Computed values

formula & symmetry & theory & result \\
\hline
NaCoGaF$_6$ & P-31c & r2SCAN+U & ΔE to next VB (same spin) 0.00 eV; absolute energy difference between the majority- and minority-spin VBMs 0.88 eV \\
Ca$_8$Zn$_3$CoSi$_8$O$_{28}$ & P-4 & r2SCAN+U & ΔE to next VB (same spin) 0.22 eV; absolute energy difference between the majority- and minority-spin VBMs 0.84 eV \\
RbTlCo2Br8 & P-1 & r2SCAN+U+rVV10 & ΔE to next VB (same spin) 0.00 eV \\
Rb$_2$FeTe$_3$O$_{12}$ & R-3m & DFT-r2SCAN & ΔE to next VB (same spin) 0.68 eV \\